First-principles data

rev-vdW-DF2 run on α-cristobalite SiO2(101) with 4.9 single silanols per nm², band of the Zn-O stretch of O bonded to Hf and Zn (one mode per cell) at the reacting site after the step Zn-O-H* + Hf(NMe2)4 → Zn-O-Hf(NMe2)3* + HNMe2 (earlier: ZnMe2 binds at O-H and loses Me as CH4, then H2O replaces the grafted group's Me with OH, releasing CH4), 1.6 nm² cell (remark: not checked against measurements; the product may have lower forms) finished: infrared intensity per cell for polarization perpendicular to the surface = 26 km/mol